Compound, Symmetry, Theory, Mean Bader effective charge Q_B of Rh [e], Mean Bader effective charge Q_B of Pt [e], Mean Bader effective charge Q_B of Sn [e]
Rh4Pt4Sn, I4/mmm, r2SCAN, 0.01, -0.29, 1.14